PET-MAD-S 1.6 (machine-learned potential) run on Nb2V in Cmmm finished: formation energy per atom = 0.03 eV/atom
DFT-LDA run on C3ClN in P2_1/m (remark: doubtful: it includes the strain energy of another functional's geometry) finished: formation energy per atom = 0.73 eV/atom